Computed values

When O vacancy in amorphous In–Ta–O with a cation ratio In:Ta of 5:1 is calculated with r²SCAN (remark: a learned potential made the glass; probably too shallow; leaves out levels buried in the valence band; some of its traps are shallow in r2SCAN, and may ionise in a larger cell), the standard deviation over sites of the occupied Kohn-Sham defect level, charge 0 is 0.43 eV.
When a surface Ga atom (bonded to H and 3 O; level with the adsorbate-free surface's top heavy atom) beside reacted trisilylamine (split into H8NSi3 (on Ga and O) and H (on Ga)) on adsorbate-free β-Ga2O3(010) (coverage 0.73 per nm²) is calculated with HSE06 ΔSCF on r2SCAN+rVV10 geometries (remark: its lab check passed, but had no case like this; the surface is metastable, as it has a lower form; its calibration, in a metal, may not carry over; other products may be lower), the binding energy E_b of the gallium 2p3/2 level with respect to the vacuum level of the surface without adsorbates (calibrated to one measured line) is 1123.30 eV.
We ran r2SCAN molecular dynamics on the recoil ejection of I from the surface of H/Si(100)-(2×1) (1 H per dimer atom, then H → I at 6.8 nm⁻²) (kick along the outward normal to the I atom, which has 1 I-Si bond to the surface and is outermost, 1.18 nm² cell at 0 K) (remark: this method missed its lab check on differences between elements' cohesive energies; from the kinematics of one elastic head-on hit from behind, so not a sputtering threshold) and found that its minimum He ion energy needed to transfer the threshold recoil energy is 30.1 eV, its minimum Ne ion energy needed to transfer the threshold recoil energy is 7.53 eV, its minimum Ar ion energy needed to transfer the threshold recoil energy is 4.90 eV, its minimum Kr ion energy needed to transfer the threshold recoil energy is 3.72 eV, its minimum Xe ion energy needed to transfer the threshold recoil energy is 3.57 eV and its electron energy at which the maximum energy transfer T_max equals the threshold recoil energy is 176 keV.
When Si3Ge (P-4m2) doped with beryllium to 7.5×10²⁰ cm⁻³ (6.25% of the germanium sites) (ordered alloy, periodic array of neutral dopants, at the undoped r2SCAN lattice, no spin-orbit coupling) is calculated with LAK on r2SCAN geometries (remark: not checked against measurements), the valence band maximum minus Fermi energy for the pristine crystal with an equal number of holes in the rigid-band picture is 0.422 eV and the DOS(E_F) of the pristine host under equivalent rigid-band hole doping is 6e+21 per eV per cm³.